First-principles data

[DFT (r2SCAN)] LaGaWO₆ in P312, #149: atomic volume = 13 Å³/atom